Computed values

Crystal  Space group  Case  Theory  Remark  Calculated band gap [eV]  measured
Ir2NiCu2Al5  Cm  on the lattice of Co2NiCu2Al5  GGA-PBEsol  -  0.00  -
hexagonal AlHf4C2Se  P-6m2  under biaxial strain of +1.5% in the (0001) plane, other dimensions fixed  GGA-PBEsol  -  0.00  -
rhombohedral Ga2MgO4  R3m  -  SCAN+rVV10  -  3.12  -
cubic Rh3CoTa12  Fm-3  -  r²SCAN  -  0.00  -
monoclinic InSb  C2/m  -  r2SCAN+D3(BJ)  -  0.00  InSb (sphalerite, F-43m): band gap 0.17 eV (300 K, direct)
hexagonal Sn2Cr  P6222  biaxially strained by +0.75% in the (0001) plane  HSE  -  0.00  -
Cs2NaFeBr6  Fm-3m  -  M06-SX  not the ground state  2.78  -
Hg6Zn4Se2TeS7  Pm  -  B3LYP  doubtful  0.31  -